We ran r2SCAN on Mg2VO4 (P4122) and found that its calculated density is 3.69 g/cm^3, its energy above the lowest-energy combination of other phases is 22 meV atom⁻¹ and its crystal binding energy relative to isolated atoms is 5.62 eV per atom. When Mg2VO4 (spinel, Fd-3m) is measured, the density is 3.66 g/cm³ (X-ray density).
When triclinic Ca₁₂Mg₅AuIr₆O₃₆ (#2) is calculated with r2SCAN (remark: the magnetic order is undecided), the net spin moment is 0.05 Bohr magnetons per atom.